SnZnSeTe in No. 186, 2D sheet, 1-layer; rVV10 (remark: doubtful); electron affinity: 4.9 eV
MgYSc₂Zn₄ intermetallic in No. 166; PET-OMat-S (machine-learned potential); shear modulus (Hill average): 33.47 GPa; Young's modulus (Hill average): 85.36 GPa; elastic constant C11: 120.1 GPa; elastic constant C12: 34.69 GPa; elastic constant C13: 39.48 GPa; elastic constant C33: 103.2 GPa
Ti4Co4Cu4Ga2AlIn in I-42m; PBEsol; energy of formation: -0.3 eV/atom
indium gallium aluminum phosphide (InGa₂AlP₄) in No. 82, substitutional Cd on the Al site (CdAl), substitution level 1/4; r²SCAN; substitution energy: 2.0 eV